Computed values

With MACE-MPA-0 (machine-learned potential), we obtain for PdPtCoTe6 [P312] (remark: without LO-TO splitting) a maximum zone-center phonon frequency (no LO-TO splitting) of 213 cm-1.